DFT (r2SCAN) predicts that cubic Hf₆PdSn [Pm3̄] has a B0 of 118 GPa.

r²SCAN+rVV10 predicts that tetragonal ordered Ba₀.₈Sr₀.₂Br₂ [I4/m] has a Sr–Br nearest-neighbor distance of 3.22 Å and a Ba–Br nearest-neighbor distance of 3.30 Å.

r²SCAN shifted to the HSE06 gap gives RbNa2AlF6 [P21/c] a direct-transition absorption onset at α = 1 × 10⁴ cm⁻¹ of 9.08 eV, a theoretical onset energy in excess of the band gap Eg of 0.39 eV, a direct-transition absorption onset at α = 10 × 10⁴ cm⁻¹ of 9.64 eV, a direct optical absorption coefficient α at λ = 589 nm of 0.00 per μm and an ideal PCE at 0.5 μm absorber thickness (direct transitions only) of 0.0 %.

r²SCAN shifted to the HSE06 gap predicts that cubic Ag₂TaSbO₆ [Fm3̄m] has a direct-transition absorption onset at α = 10 × 10⁴ cm⁻¹ of 4.95 eV, a direct optical absorption coefficient α at λ = 589 nm of 0.00 per μm and an ideal PCE at 0.5 μm absorber thickness (direct transitions only) of 0.0 %.